Simulation summary

formula	space group	system	functional	remark	result
MgZrAl	-	(10$\bar{1}$0) slab, ≈14-Å-thick layer with the outermost Al substituted by Ga, indices in the ordered crystal's lattice basis	PBEsol	doubtful: the average over energy may be far from the value at the Fermi level itself, and can even change the other way	near-Fermi-level density of states (DOS, window half-width ≈ 0.2 eV) 0.812 states/eV per atom
TaNb$_2$VN$_4$ (11$\bar{2}$0) surface	No. 156	5.8 Å thick film	r2SCAN	-	near-Fermi-level density of states (DOS, window half-width ≈ 0.2 eV) 0.383 states/eV per atom; spin polarisation near the Fermi level 20.38 %; maximum local spin moment 1.051 μB
YScSb (100) surface	No. 129	10.7 Å thick film	MS-PBEl	-	near-Fermi-level density of states (DOS, window half-width ≈ 0.2 eV) 1.083 states/eV per atom
YGa3Al2	P-3m1	(11-20) surface, 6.8 Å film	HSE06	doubtful	near-Fermi-level density of states (DOS, window half-width ≈ 0.2 eV) 0.296 states/eV per atom
MgLa$_3$Al (001) surface	No. 63	10.9 Å thick film	HSE12	-	near-Fermi-level density of states (DOS, window half-width ≈ 0.2 eV) 0.655 states/eV per atom
Ru$_3$Pt$_5$ (110) surface	No. 123	3.8 Å thick film	PBEsol	doubtful	near-Fermi-level density of states (DOS, window half-width ≈ 0.2 eV) 1.355 states/eV per atom
Pt5PdGe2Si	Amm2	-	r²SCAN+D3(BJ)	doubtful: the k-mesh, or the interpolation on it, may be too coarse	near-Fermi-level density of states (DOS, window half-width ≈ 0.2 eV) 0.240 states/eV per atom
BaYZn2Ge2	P-3m1	(11-20) surface, 8.5 Å film	r2SCAN	-	near-Fermi-level density of states (DOS, window half-width ≈ 0.2 eV) 0.665 states/eV per atom
GaAl$_2$PAs$_2$ (001) surface	No. 71	22.7 Å thick film	r²SCAN+D3(BJ)	-	near-Fermi-level density of states (DOS, window half-width ≈ 0.2 eV) 0.340 states/eV per atom
ThSi2-type yttrium disilicide (110) surface	-	5.5 Å thick film	HISS	-	near-Fermi-level density of states (DOS, window half-width ≈ 0.2 eV) 0.309 states/eV per atom
Ba2YMoO6	Fm-3m	(110) surface, 11.8 Å film	HSE06	-	near-Fermi-level density of states (DOS, window half-width ≈ 0.2 eV) 0.356 states/eV per atom
Sc$_3$P$_2$ (010) surface	No. 62	5.6 Å thick film	PBEsol	-	near-Fermi-level density of states (DOS, window half-width ≈ 0.2 eV) 1.193 states/eV per atom
Sr$_3$YZn$_4$ (110) surface	No. 123	13.2 Å thick film	PBEsol	-	near-Fermi-level density of states (DOS, window half-width ≈ 0.2 eV) 0.843 states/eV per atom
CoGaGe	No. 216	-	LDA	-	near-Fermi-level density of states (DOS, window half-width ≈ 0.2 eV) 0.670 states/eV per atom; average Fermi velocity 5.745 10⁵ m/s
Y$_2$ZnAl (110) surface	No. 225	7.5 Å thick film	r2SCAN	doubtful	near-Fermi-level density of states (DOS, window half-width ≈ 0.2 eV) 0.671 states/eV per atom
MgZrPd$_2$	-	(110) slab, approximately 9 Å thick, with Sn on the outermost Mg sites	HSE06	doubtful	near-Fermi-level density of states (DOS, window half-width ≈ 0.2 eV) 0.521 states/eV per atom